Simulation summary

At the DFT-r2SCAN level, LaPaB4C2 [R-3m] shows a bulk elastic modulus of 173 GPa.

At the r²SCAN+rVV10 level, LaCuTe2 [P21/c] shows a bulk elastic modulus of 52 GPa.

According to DFT-r2SCAN, Sr7Ge2S6 [Fmm2] has a bulk elastic modulus of 39 GPa.

According to DFT-r2SCAN, rhombohedral CsLa3SnTe3 [R3m] has a bulk elastic modulus of 33 GPa.

According to r²SCAN+rVV10, Ta2Pt3Se4S4 [Pbam] has a bulk elastic modulus of 35 GPa.

According to DFT-r2SCAN, triclinic Gd16NbSi7O40 [P1] has a bulk elastic modulus of 137 GPa.

At the DFT-r2SCAN level, orthorhombic Mg3BeTe4 [Pmn21] shows a bulk elastic modulus of 42 GPa.

At the DFT-r2SCAN level, hexagonal GaAl2N3 [P61] shows a bulk elastic modulus of 206 GPa.